Formula; Space group; Functional; Remark; Energy of mixing ΔE_mix (reference states: Mg5In2 and Mg5Al2, both in space group C2/m) [meV/atom]
intermetallic Mg10AlIn3; Cm, #8; r2SCAN meta-GGA; doubtful: it includes the strain energy of another functional's geometry; -0.095